Calculated properties

Formula; Space group; Theory; Formation energy [eV/atom]
As2B2Nb3Tc; P3m1; r2SCAN; -0.64
BaHPbTl; P3m1; HSE06; -0.36